{"compound": "a (110) superlattice of perovskite SrTiO3 and SrZrO3", "system": "3 and 1 cation planes in turn, stress-free", "method": "DFT (LDA)", "remark": "not checked against measurements", "E_form from 0.75 perovskite-type SrTiO3 and 0.25 perovskite-type SrZrO3 [meV per formula unit]": 83.7}